| Compound | Space group | Case | Method | Remark | Formation energy per atom [eV per atom] |
|---|---|---|---|---|---|
| trigonal ordered Mg0.25Cd0.25Zn0.5O | P3m1 | P3m1 order with 30% unlike pairs | SevenNet-0 (machine-learned potential) | - | -1.6 |
| Cs4K2Ni2O5 | C2/m | - | PBE+U | - | -1.2 |
| tetragonal HfGeO4 (hafnium germanate) | P-4m2 | - | DFT (PBE) | - | -2.3 |
| SiGe | I-4m2 | - | DFT (PBE) | - | 0.0 |
| tetragonal AgBiO2 | P4mm | - | MACE-MPA-0 (machine-learned potential) | doubtful: it relaxed to a cell whose proportions differ from the given one's by over 8% | -0.7 |
| trigonal ordered In0.5Ga0.5N | P3m1 | - | DFT (r2SCAN) | - | -0.3 |
| Hf3ZrSe8 | Pmm2 | - | DFT (PBEsol) | - | -1.1 |
| Cd2AsBr | P3m1 | - | DFT (PBE) | - | -0.4 |
| rhombohedral Ge2BiSbS5 | R3m | - | SevenNet-l3i5 (machine-learned potential) | doubtful: it includes the strain energy of another functional's geometry | -0.2 |
| Ca3SbVO7 | I4mm | - | DFT (LDA) | doubtful: it includes the strain energy of another functional's geometry | -2.6 |
| orthorhombic Cr2MnPt3Ni2 | Cmmm | - | DFT (LDA) | not the ground state; doubtful: it includes the strain energy of another functional's geometry | 0.0 |
| trigonal Ti3Ir3Ge2Si | P3 | - | DFT (PBEsol) | - | -0.8 |